Computed values

gaseous RhH(SiHCl2)(EtCp) by ωB97X-D3(BJ) (remark: a species has a lower, rearranged form) → dipole moment 2.92 D
hafnium dioxide (HfO₂) (space group Pca2₁, #29), F–N defect pair (F_O–N_O), charge -1, spin 1/2, on the O site with 3 Hf at a mean 2.10 Å and the O site with 4 Hf at a mean 2.18 Å, about C1 symmetry, nucleus: O with 4 Hf at 2.11 to 2.21 Å, 2.14 Å from the atom with the most spin by PBEsol on HSE06 geometries (remark: this charge is never the stable one; the electron may be partly the host's own) → isotropic ¹⁷O hyperfine coupling a -5.11 MHz, axial ¹⁷O hyperfine coupling b (A∥ = a + 2b) -6.46 MHz, quadrupole coupling eQVzz/h of ¹⁷O 0.84 MHz, net spin on the atom (in its Voronoi cell) 0.087 electrons
thermal ALD of CoAl on Al/Co-terminated CoAl(110) from CoCp2, then AlH3(N(CH3)3), doses: 10 Pa for 2 s then 100 Pa for 10 s, with 5 s purges by a mean-field microkinetic model on RPBE//rev-vdW-DF2 (worse than guessing on published processes) (remark: this model missed its lab check; the model has no sink for the precursor's carbon, so any that stays limits growth; the cycles deposit an excess of the co-reactant's metal, with solid C favoured; the co-reactant alone keeps depositing its own metal) → net Al growth per cycle (200 °C) 31000 atoms/nm², net Co growth per cycle (200 °C) 0.00 atoms/nm², net Co growth per cycle (300 °C) 0.0056 atoms/nm², net Co growth per cycle (400 °C) 0.013 atoms/nm²
hydroxylated w-ZnO(0001) with a bridging OH coverage of 5.6 nm⁻², surface Zn atom (bonded to 4 O; 1.2 Å below the adsorbate-free surface's top heavy atom; one of 2 alike) beside the adsorbed product of the step O-H* + O-InMe2* → (O)2InMe* + CH4 (earlier: InMe3 binds at O-H and loses Me as CH4), surface coverage 0.92 nm⁻² by HSE06 ΔSCF on r²SCAN+rVV10 geometries (remark: its lab check passed, but had no case like this; the slab has an unscreened polarization field; the slab's own field lowers the top's lines by roughly 0.2 eV against the substrate's; its calibration, in a metal, may not carry over; the product may have lower forms) → core-level Zn 2p3/2 binding energy (from the vacuum level of the adsorbate-free surface, calibrated to one measured line) 1024.60 eV
surface site with coordination number 5 on α-AlF₃(011̄2), ligand transfer F* + Al(C2H5)3 → C2H5* + AlF(C2H5)2, which hands C2H5 to a top Al atom (originally bonded to 5 F), surface area of 1.92 nm² per cell by HSE06-D3(BJ)//r²SCAN+rVV10 (remark: r2SCAN+rVV10 missed its lab check on barriers; a higher saddle may lie on the way; a lower path may exist; a more strongly bound state lies off this path; the product has a lower form) → overall barrier (largest rise from any state to a later one, desorption included) 3.15 eV
magnesium aluminum oxide spinel, interstitial Co by r²SCAN with HSE06 band edges (remark: a lower state may be missing; less sure for a partly filled d or f shell; an unsure finite-size correction; the carriers may be the host's own; a charge may not be stable; the host's gap may be too narrow) → transition level above valence band (+4/+3) 0.34 eV, transition level below conduction band (+4/+3) 6.85 eV
bare Ge(100) with asymmetric dimers in a p(2×2) arrangement, reaction BCl3 → BCl2* + Cl* (dissociative adsorption), A = 1.28 nm² per surface cell by r²SCAN+rVV10 → zero-point correction to the activation barrier (from the adsorbed state) -0.01 eV, zero-point correction to the transition-state energy (relative to the separated reactants) 0.00 eV, zero-point correction to the adsorption energy before reaction 0.00 eV, zero-point correction to the reaction energy (from the separated reactants to the product) 0.02 eV
WCl₅ on bare beta-Ga₂O₃(010), adsorbed as the whole molecule, 0.73 per square nanometre by ωB97M-V//r²SCAN+rVV10 (remark: not checked against measurements; the surface is metastable, as it has a lower form; at best metastable, as a reacted form is lower in r2SCAN+rVV10; a bond of the surface opens) → adsorption energy (negative if bound) -4.06 eV
a free-standing (100) film of 8 cation layers cut from tetragonal (P42/nmc) Hf0.5Zr0.5O2, indexed on a 3.6 × 3.6 × 5.2 Å cell, Hf and Zr in alternate planes, with 1 × (O replaced by 2 Cl) on each face per 37 Å² cell by r²SCAN+rVV10 (remark: not checked against measurements; the bare film is only metastable) → energy change from the bare film (per O replaced by 2 Cl, taking up HCl and giving off H2O, negative if favorable) -2.870 eV, change in ionisation energy from the bare film (from the bulk band edge, mean of both faces) 1.77 eV
surface reaction AlI₃* → AlI₂* + I* on aluminum-terminated Al₃Ti(110) precovered with 3.6 CH₃CH(CH₃)O/nm², in-plane cell area 1.4 nm² by harmonic transition-state theory on optB88-vdW//rev-vdW-DF2 (remark: the same calculation in rev-vdW-DF2 missed its lab check on clean surfaces' barriers; the layer rearranges into a higher form than its reference, and a lower one may exist; an adsorbed state may be short-lived; it may split as it lands; the saddle has no imaginary mode on a rigid slab; may be too fast, as any rise to the separated fragments isn't counted) → log10 of the forward rate constant in s⁻¹ (200 °C) 10.9, log10 of the forward rate constant in s⁻¹ (300 °C) 11.0, log10 of the forward rate constant in s⁻¹ (400 °C) 11.1
Si(001) with an overlayer of SiO₂ (model 4), Si dangling bond (backed by three O) with added F (charge 0; 4.0 Å into the amorphous SiO2 from the interface; nearest its centre are F at 0.8 Å, Si at 0.8 Å and O at 2.0 Å) in a stack by PBEsol on HSE06 geometries (remark: atoms' shifts narrowly missed their lab check; one small model of the interface) → initial-state O 1s binding-energy shift caused by the defect (one atom 3.6 Å from the defect's centre) -0.06 eV, initial-state O 1s binding-energy shift caused by the defect (one atom 3.8 Å from the defect's centre, the lower in value of 2 sorts there) -0.05 eV, initial-state O 1s binding-energy shift caused by the defect (mean over 2 atoms 3.8 Å from the defect's centre, the higher in value of 2 sorts there) 0.06 eV, initial-state O 1s binding-energy shift caused by the defect (mean over 2 atoms 4.0 Å from the defect's centre, the lower in value of 2 sorts there) -0.05 eV, initial-state O 1s binding-energy shift caused by the defect (one atom 4.0 Å from the defect's centre, the higher in value of 2 sorts there) 0.06 eV, initial-state Si 2p binding-energy shift caused by the defect (one atom 4.0 Å from the defect's centre) -0.03 eV
α-cristobalite SiO₂(101) surface with 4.9 single silanol groups per nm², band of the antisymmetric C-H stretch of CH3 bonded to C (6 modes per cell) at the reacting site after the step O-H* + Hf(OEt)4 → O-Hf(OEt)3* + EtOH, in-plane cell area of 1.6 nm² by r²SCAN+rVV10 (remark: not checked against measurements; the product may have lower forms) → infrared intensity (per cell, field normal to the surface) 53 km/mol